According to MS1, Pt substituting for Ag (6-fold site) in YAg5 in F-43m (1 in 20) (remark: doubtful: it includes the strain energy of another functional's geometry) has a substitution energy of -0.82 eV.

According to HSE06+D3, a sheet of Ga2S3 in Cmc21 (2-layer) has an ionization energy of 7.29 eV.

At the HISS level, SnGeSeTe in Pm shows a calculated widest gap near the Fermi level of 0.317 eV and a calculated gap between filled and empty levels of 0.317 eV.

At the HSE06 level, the (0001) surface of Pd2Se3 in R-3c (10.9 Å film) shows a work function of 5.28 eV.

At the PBEsol+D3(BJ) level, a sheet of Sn2S3Te in Pmc21 (1 monolayer) (remark: doubtful: it includes the strain energy of another functional's geometry) shows an energy of formation of -0.30 eV/atom.

At the r2SCAN+SOC level, Hf substituting for Zr in ZrNbAl4 in F-43m (1 in 4) shows a density of states within about 0.4 eV of the Fermi level of 0.401 states/eV per atom.

According to r2SCAN, a (100)-oriented surface of ScZr2Ni2 in P4/mbm (slab thickness = 14.5 Å) has a surface energy of 1.79 J/m2.

According to PBEsol, O_N in VTi3C3N in R3m (1/4 substitution) has a substitution energy of -1.67 eV.

According to r2SCAN, Y4Zn4AlPb in P4/m has a density of 6.313 g/cm³, a mean distance to the nearest neighbour of 2.760 Å, a lattice constant a of 7.063 Å, a lattice constant c of 4.489 Å, a mean distance from Pb to its 4 nearest neighbours of 2.903 Å and a mean distance from Al to its 4 nearest neighbours of 2.693 Å.

At the TPSSh level, Te_P (site 2 of 2) in KNaMg2P2 in P4mm (1/8 substitution) (remark: doubtful: the cells may be in different spin or electronic states, so their differences needn't come from the stated change) shows a calculated widest gap near the Fermi level of 1.721 eV.

At the HSE06 level, MgBeZn2O4 in I-42m shows a calculated smallest direct gap of 3.958 eV.

According to PET-OMAD-S (machine-learned potential), Ta substituting for Ti in TiSi2 in C2/c (1 in 10) has a substitution energy of 0.69 eV.

At the N12-SX level, a (100)-oriented surface of Hg3ZnSe4 in I-42m (slab thickness = 15.0 Å) shows an ionization energy of 6.42 eV.

At the LDA level, Bi_Te (site 2 of 2) in Mg2Cd2STe3 in C2 (1/12 substitution) shows a calculated gap between filled and empty levels of 0.065 eV.

According to PBEsol, Li3Au8 in C2/m has a volume of 16.0 Å³/atom.

At the PBEsol0 level, Mg3VO4 in P2/c shows a calculated widest gap near the Fermi level of 3.984 eV, a calculated gap between filled and empty levels of 3.984 eV and a largest spin moment on one atom of 2.331 μB.